Calculated properties

* Zn4Ca5Ge (110) surface (P4/mmm, #123), 10.1 Å film: r2SCAN+SOC (remark: doubtful: it includes the strain energy of another functional's geometry) surface energy 0.72 J/m²